{"formula": "SiClF3* → SiClF2* + F* on the Si-terminated tetragonal MoSi2(112) surface", "xc": "RPBE//rev-vdW-DF2", "remark": "only an estimate, as no saddle converged; the reactant is unbound in this method, so this means little", "activation energy from the adsorbed reactant [eV]": 1.02}
{"formula": "the reaction AlH(N(CH3)3)* → AlH* + N(CH3)3* on Al-terminated γ-TiAl(110)", "xc": "rev-vdW-DF2", "remark": "this method missed its lab check", "activation energy from the adsorbed reactant [eV]": 0.37}